First-principles data

WC run on trigonal Mg-In compound Mg₇In₂ (P3̄1m), (0001)-oriented surface, 7.8 Å thick finished: surface energy σ = 0.7 J/m^2
PBEsol run on Ti2Rh4Ni2B (I4/mmm), (101) surface, 4.4 Å film finished: surface energy σ = 2.4 J/m^2
LDA run on monoclinic zirconium tin oxide ZrSnO₄ (C2/c), (110)-oriented surface, 9.2 Å thick (remark: doubtful: it includes the strain energy of another functional's geometry) finished: surface energy σ = 1.6 J/m^2
vdW-DF2 run on monoclinic As₂BaO₈V (C2/m), (100)-oriented surface, 12.3 Å thick (remark: doubtful: it includes the strain energy of another functional's geometry) finished: surface energy σ = 0.3 J/m^2
LDA run on Ti3FeN (Cmcm), (110) surface, 5.7 Å film (remark: doubtful: it includes the strain energy of another functional's geometry) finished: surface energy σ = 2.6 J/m^2
PBEsol run on tetragonal Y-Ni-Cu compound YNi₂Cu₄ (I4/mmm), (101)-oriented surface, 7.6 Å thick finished: surface energy σ = 2.0 J/m^2
PBEsol run on Ni2Cu3Al3 (P-62m), (10-10) surface, 16.8 Å film finished: surface energy σ = 2.1 J/m^2
optB88-vdW run on orthorhombic Ba-Sr-Ca compound Ba₃Sr₂Ca (Cmmm), (100)-oriented surface, 13.3 Å thick (remark: doubtful: it includes the strain energy of another functional's geometry) finished: surface energy σ = 0.4 J/m^2
HSEsol run on Cu3Au-type Ni₃Pt, (111)-oriented surface, 6.2 Å thick (remark: doubtful: it includes the strain energy of another functional's geometry) finished: surface energy σ = 1.4 J/m^2
r2SCAN run on tetragonal IrLaOSb (P4/nmm), (100)-oriented surface, 10.5 Å thick finished: surface energy σ = 1.1 J/m^2
LDA run on tetragonal Sc-Zn compound Sc₂Zn (I4/mmm), (100)-oriented surface, 6.5 Å thick (remark: doubtful: it includes the strain energy of another functional's geometry) finished: surface energy σ = 1.7 J/m^2
r²SCAN+D3(BJ)-ATM run on tetragonal zirconium palladium arsenide ZrPd₇As₂ (I4/mmm), (100)-oriented surface, 4.0 Å thick finished: surface energy σ = 1.6 J/m^2
r2SCAN run on hexagonal Au-Cu-Ga compound Au₃Cu₃Ga (P6₃/m), (0001)-oriented surface, 11.2 Å thick finished: surface energy σ = 1.0 J/m^2
PBEsol run on monoclinic sodium lithium neptunium oxide Na₂Li₂NpO₅ (Cm), (010)-oriented surface, 6.7 Å thick finished: surface energy σ = 0.5 J/m^2
MS-PBEl run on Mg8Bi (I4/mmm), (001) surface, 8.9 Å film (remark: doubtful: it includes the strain energy of another functional's geometry) finished: surface energy σ = 0.7 J/m^2
PBEsol run on Ba3Sr2In4 (P-3m1), (10-11) surface, 4.6 Å film finished: surface energy σ = 0.5 J/m^2
HISS run on Ni5Ga2Si (I4/mmm), (100) surface, 9.1 Å film (remark: doubtful: it includes the strain energy of another functional's geometry) finished: surface energy σ = 1.8 J/m^2
HSE06 run on tetragonal copper zinc chloride Cu₂ZnCl₄ (I4̄2m), (101)-oriented surface, 14.2 Å thick finished: surface energy σ = 0.1 J/m^2
optB86b-vdW run on orthorhombic tungsten aluminum oxide WAlO₄ (Cmmm), (100)-oriented surface, 15.9 Å thick (remark: doubtful: it includes the strain energy of another functional's geometry) finished: surface energy σ = 2.6 J/m^2
PET-MAD-S 1.6 (machine-learned potential) run on GaB2P2Sb (P3m1), (11-20) surface, 3.6 Å film finished: surface energy σ = 0.7 J/m^2
Stillinger-Weber (force field) run on orthorhombic cadmium zinc sulfide CdZnS₂ (Pmc2₁), (010)-oriented surface, 6.9 Å thick finished: surface energy σ = 0.8 J/m^2
PBEsol run on hexagonal Sr-Cu compound SrCu₃ (P6₃/mmc), (101̄0)-oriented surface, 10.8 Å thick finished: surface energy σ = 1.3 J/m^2
r2SCAN run on tetragonal La₅P₄S (I4/mmm), (100)-oriented surface, 8.4 Å thick finished: surface energy σ = 1.2 J/m^2
WC run on Sc3P2 (Pnma), (010) surface, 5.6 Å film (remark: doubtful: it includes the strain energy of another functional's geometry) finished: surface energy σ = 1.9 J/m^2